Computed values

Calculations on hafnon (HfSiO4) with DFT-r2SCAN yield a hole polaron binding energy (Fröhlich model) of 322 meV and a Fröhlich binding energy for electrons of 365 meV.